Computed values

## superlattice of alternating rutile TiO2 and SnO2 layers in the (001) orientation, 1 and 3 cation planes in turn, stress-free, space group Cmmm
r2SCAN+rVV10 results
remark: not checked against measurements
calculated E_gap: 2.41 eV

## wurtzite AlN alloyed with Lu at 16.7% of the cation sites, (0001) film, in-plane biaxial strain +2%, a single quasi-random Al40Lu8N48 configuration
HSE06 on r2SCAN+rVV10 geometries results
remark: this method missed its lab check
calculated E_gap (counting any defect levels): 4.57 eV